O monovacancy near the interface of SnO(001) capped with amorphous Al2O3, distance from interface 1 into the amorphous Al2O3: 1.1 Å | HISS (remark: one site in one model; shallow levels aren't counted) | stable charge state q for E_F anywhere in the SnO band gap 0.00 e